PBEsol run on tetragonal niobium phosphide (space group No. 109), (100) slab, 10.0 Å thick layer finished: surface energy γ = 3.0 J m-2